Simulation summary

Q: What does r2SCAN+rVV10 give for ZrO<sub>2</sub>, o-phase, Pbca, antipolar (clamped to the polar phase's (001) plane at -3% biaxial strain, in its own lowest orientation)?
A: The effective coordination number of Zr is 6.8, the mean bond length of Zr is 2.144 Å, the effective coordination number of O is 3.4 and the mean bond length of O is 2.141 Å.